rev-vdW-DF2 predicts that Zr₈C₂SO (C2/m) (remark: doubtful: it includes the strain energy of another functional's geometry) has an E_mix (ref. Zr₄CO and Zr₄CS, both P2/m) of 31.44 meV/atom.